DFT results

Within DFT-PBEsol, tetragonal barium cerium titanium oxide Ba<sub>2</sub>CeTiO<sub>6</sub> (space group P4/mmm, no. 123) is found to have a theoretical density of 6.248 g/cc, an average nearest-neighbor distance of 2.205 Å, a cell length a of 5.916 Å, a c-axis length of 4.242 Å and an average distance from the Ti site to its 6 nearest neighbors of 2.010 Å.
β-N<sub>4</sub>Si<sub>3</sub> (P63 before optimization) was studied in DFT-PBEsol, where its theoretical density equals 3.179 g/cc, its average nearest-neighbor distance equals 1.736 Å, its cell length a equals 7.625 Å, its c-axis length equals 2.910 Å and its minimum nearest-neighbour distance for Si equals 1.733 Å. Experimentally, it has a density of 3200 kg/m³ (β) and a = 7.606 Å (β).
Within DFT-PBEsol, rhombohedral B<sub>2</sub>InN<sub>4</sub>Y (space group R3m, no. 160) is found to have a theoretical density of 5.258 g/cc, an average nearest-neighbor distance of 1.911 Å, a cell length a of 2.824 Å, a c-axis length of 38.61 Å and an average distance from the B site to its 6 nearest neighbors of 2.202 Å.
orthorhombic copper zinc oxide CuZn<sub>4</sub>O<sub>5</sub> (space group Imm2, no. 44) was studied in DFT-PBEsol, where its theoretical density equals 5.731 g/cc, its average nearest-neighbor distance equals 1.957 Å, its cell length a equals 3.213 Å, its b-axis length equals 16.07 Å, its c-axis length equals 4.546 Å and its average distance from the Cu site to its 4 nearest neighbors equals 1.964 Å.
Within DFT-PBE, hexagonal ordered Pt<sub>2</sub>Ge<sub>1.5</sub>Si<sub>1.5</sub> (space group P-6m2, no. 187) is found to have a theoretical density of 10.38 g/cc, an average nearest-neighbor distance of 2.527 Å, a cell length a of 4.021 Å, a c-axis length of 12.37 Å and a mean first-shell distance at the Ge site of 2.590 Å.
cubic intermetallic FePt (space group Pm-3m, no. 221) was studied in DFT-PBEsol, where its theoretical density equals 15.20 g/cc, its average nearest-neighbor distance equals 2.611 Å, its cell length a equals 3.015 Å and its average distance from the Pt site to its 8 nearest neighbors equals 2.611 Å. In experiments on FePt (P4/mmm), the density is 15.5 g/cm³ (equiatomic permanent-magnet alloy).
Within DFT-PBE, trigonal indium gallium arsenide In<sub>2</sub>GaAs<sub>3</sub> (space group P3m1, no. 156) is found to have a theoretical density of 5.234 g/cc, an average nearest-neighbor distance of 2.584 Å, a cell length a of 4.278 Å, a c-axis length of 10.49 Å and an average distance from the As site to its 4 nearest neighbors of 2.622 Å.
rhombohedral CdS<sub>6</sub>Sb<sub>2</sub>Ti (space group R3, no. 146) was studied in DFT-PBEsol, where its theoretical density equals 4.474 g/cc, its average nearest-neighbor distance equals 2.480 Å, its cell length a equals 6.662 Å, its c-axis length equals 17.27 Å and its average distance from the Cd site to its 6 nearest neighbors equals 2.700 Å.
Within DFT-PBE, tetragonal vanadium tungsten chromium nitride VWCr<sub>2</sub>N<sub>2</sub> (space group P4mm, no. 99) (remark: doubtful) is found to have a theoretical density of 9.864 g/cc, an average nearest-neighbor distance of 2.019 Å, a cell length a of 2.928 Å, a c-axis length of 7.204 Å and an average distance from the V site to its 5 nearest neighbors of 2.115 Å.
Ni2CoSn (space group Fm-3m) was studied in DFT-PBEsol, where its theoretical density equals 9.743 g/cc, its average nearest-neighbor distance equals 2.537 Å, its cell length a equals 5.859 Å and its average distance from the Co site to its 8 nearest neighbors equals 2.537 Å.
Within DFT-PBE, NbMoO5 (space group I4mm) is found to have a theoretical density of 3.452 g/cc, an average nearest-neighbor distance of 1.876 Å, a cell length a of 5.256 Å, a c-axis length of 9.364 Å and an average distance from the Nb site to its 5 nearest neighbors of 1.938 Å.
trigonal ordered InSe<sub>0.75</sub>S<sub>0.25</sub> (space group P3m1, no. 156) was studied in PBE+D3(BJ) (remark: doubtful), where its theoretical density equals 5.298 g/cc and its c-axis length equals 16.48 Å.
Ta2O5 (space group I4/mmm) was studied in DFT-PBEsol, where its theoretical density equals 5.576 g/cc, its average nearest-neighbor distance equals 1.906 Å, its cell length a equals 5.241 Å, its c-axis length equals 9.583 Å and its minimum nearest-neighbour distance for Ta equals 1.884 Å. Experimentally, Ta2O5 (α (tetragonal)) has a density of 8.37 g/cm³ (296 K).
trigonal niobium tin telluride NbSnTe<sub>4</sub> (space group P-3m1, no. 164) was studied in PBE+D3(BJ), where its theoretical density equals 7.253 g/cc, its average nearest-neighbor distance equals 2.884 Å, its cell length a equals 3.819 Å, its c-axis length equals 26.17 Å and its average distance from the Nb site to its 6 nearest neighbors equals 2.824 Å.
SrAl2HfO6 (space group P4/mmm) was studied in DFT-PBEsol, where its theoretical density equals 6.902 g/cc, its average nearest-neighbor distance equals 1.979 Å, its cell length a equals 3.682 Å, its c-axis length equals 7.384 Å and its average distance from the Hf site to its 12 nearest neighbors equals 2.493 Å.
rhombohedral ordered KAl<sub>1.5</sub>Ga<sub>1.5</sub> (space group R3m, no. 160) was studied in DFT-PBEsol, where its theoretical density equals 3.517 g/cc, its average nearest-neighbor distance equals 2.830 Å, its cell length a equals 5.071 Å, its c-axis length equals 23.42 Å and its average distance from the Al site to its 14 nearest neighbors equals 3.254 Å.
Within DFT-PBEsol, trigonal Mg<sub>3</sub>S<sub>2</sub>Se (space group P31m, no. 157) is found to have a theoretical density of 2.527 g/cc, an average nearest-neighbor distance of 2.462 Å, a cell length a of 7.082 Å, a c-axis length of 6.537 Å and an average distance from the Mg site to its 4 nearest neighbors of 2.488 Å.
Within DFT-PBEsol, tetragonal indium gallium antimonide In<sub>2</sub>GaSb<sub>3</sub> (space group I-4m2, no. 119) is found to have a theoretical density of 5.646 g/cc, an average nearest-neighbor distance of 2.746 Å, a cell length a of 4.518 Å, a c-axis length of 19.15 Å and an average distance from the Sb site to its 4 nearest neighbors of 2.767 Å.
monoclinic ordered Al<sub>0.5</sub>Ga<sub>1.5</sub>O<sub>3</sub> (space group Cm, no. 8) was studied in DFT-PBE, where its theoretical density equals 5.162 g/cc, its average nearest-neighbor distance equals 1.852 Å, its cell length a equals 12.37 Å, its b-axis length equals 3.053 Å, its c-axis length equals 5.821 Å and its β (conventional cell) equals 103.5 deg.
monoclinic AlAs<sub>2</sub>B (space group C2/m, no. 12) was studied in rev-vdW-DF2, where its theoretical density equals 4.412 g/cc, its average nearest-neighbor distance equals 2.087 Å, its cell length a equals 10.68 Å, its b-axis length equals 3.311 Å, its c-axis length equals 8.775 Å and its β (conventional cell) equals 114.4 deg.
Within DFT-PBEsol, rhombohedral intermetallic RuNiAl<sub>4</sub> (space group R-3m, no. 166) is found to have a theoretical density of 4.715 g/cc, an average nearest-neighbor distance of 2.463 Å, a cell length a of 4.032 Å, a c-axis length of 20.09 Å and an average distance from the Al site to its 10 nearest neighbors of 2.714 Å.
Within DFT-PBEsol, magnetite (Fe<sub>3</sub>O<sub>4</sub>) (space group Fd-3m, no. 227) (ε_[001] = -1%, uniaxial) is found to have a theoretical density of 5.458 g/cc, an average nearest-neighbor distance of 1.901 Å, a minimum first-shell distance around O of 1.854 Å, a longest O–neighbour distance in the first coordination sphere of 2.033 Å and an average transverse strain of 0.382 %. Experimentally, unstrained Fe3O4 (spinel, Fd-3m) has a density of 5.24 g/cm³ (X-ray density).
Within PBE+D3(BJ), trigonal hafnium zirconium niobium selenide Hf<sub>2</sub>ZrNbSe<sub>8</sub> (space group P-3m1, no. 164) is found to have a theoretical density of 6.974 g/cc, an average nearest-neighbor distance of 2.654 Å, a cell length a of 3.650 Å, a c-axis length of 24.21 Å and an average distance from the Se site to its 3 nearest neighbors of 2.654 Å.
Within DFT-PBEsol, D03 Fe<sub>3</sub>Si is found to have a theoretical density of 7.681 g/cc, an average nearest-neighbor distance of 2.395 Å, a cell length a of 5.531 Å and an average distance from the Si site to its 8 nearest neighbors of 2.395 Å. Experimentally, Fe3Si (Fm-3m) has a density of 7.191 g/cm³ (single crystal, 293 K) and a = 5.655 Å (BiF3 type (D03)).
Within DFT-PBEsol, rhombohedral aluminum selenide Al<sub>2</sub>Se<sub>3</sub> (space group R3, no. 146) is found to have a theoretical density of 3.970 g/cc, an average nearest-neighbor distance of 2.355 Å, a cell length a of 6.646 Å, a c-axis length of 19.08 Å and a mean first-shell distance at the Se site of 2.435 Å. In experiments on Al2Se3 (defect wurtzite, P63mc), the density is 3.91 g/cm³.
Within DFT-PBEsol, tetragonal lithium manganese fluoride Li<sub>2</sub>MnF<sub>6</sub> (space group P4<sub>2</sub>/mnm, no. 136) is found to have a theoretical density of 3.294 g/cc, an average nearest-neighbor distance of 1.857 Å, a cell length a of 4.578 Å, a c-axis length of 8.794 Å and a minimum nearest-neighbour distance for Mn of 1.812 Å.
4H-CSi (initial space group P63mc, form 2) was studied in DFT-PBE, where its theoretical density equals 3.172 g/cc, its average nearest-neighbor distance equals 1.894 Å, its cell length a equals 3.094 Å, its c-axis length equals 10.13 Å and its minimum nearest-neighbour distance for Si equals 1.893 Å. When it is measured, the density is 3.21 g/cm³ (4-layer polytype, ceramic, sintered, mixed 4H/6H, powder with 0.6 wt% O) and a = 3.081, c = 10.085 Å (4H).
Within DFT-PBEsol, RuGe (space group F-43m) is found to have a theoretical density of 7.259 g/cc, an average nearest-neighbor distance of 2.346 Å, a cell length a of 5.417 Å and a minimum nearest-neighbour distance for Ru of 2.346 Å.
orthorhombic ordered In<sub>0.5</sub>Al<sub>0.5</sub>As<sub>0.25</sub>Sb<sub>0.75</sub> (space group Pmm2, no. 25) was studied in DFT-PBE, where its theoretical density equals 4.790 g/cc, its average nearest-neighbor distance equals 2.664 Å, its cell length a equals 4.445 Å, its b-axis length equals 8.943 Å, its c-axis length equals 6.312 Å and its average distance from the As site to its 4 nearest neighbors equals 2.630 Å.
monoclinic Au<sub>2</sub>In<sub>2</sub>O<sub>3</sub>Se<sub>3</sub> (space group C2, no. 5) was studied in DFT-PBEsol, where its theoretical density equals 8.171 g/cc, its average nearest-neighbor distance equals 2.185 Å, its cell length a equals 13.49 Å, its b-axis length equals 4.026 Å, its c-axis length equals 8.636 Å and its β (conventional cell) equals 128.1 deg.
tetragonal Pb<sub>4</sub>SSe<sub>4</sub>Zn (space group I4mm, no. 107) was studied in DFT-PBE, where its theoretical density equals 7.356 g/cc, its average nearest-neighbor distance equals 2.758 Å, its cell length a equals 4.325 Å, its c-axis length equals 29.98 Å and its average distance from the Zn site to its 6 nearest neighbors equals 2.884 Å.
Within DFT-PBEsol, rhombohedral sodium tantalum osmium oxide Na<sub>2</sub>TaOsO<sub>6</sub> (space group R-3, no. 148) is found to have a theoretical density of 7.363 g/cc, an average nearest-neighbor distance of 2.045 Å, a cell length a of 5.466 Å, a c-axis length of 13.42 Å and an average distance from the Ta site to its 6 nearest neighbors of 1.971 Å.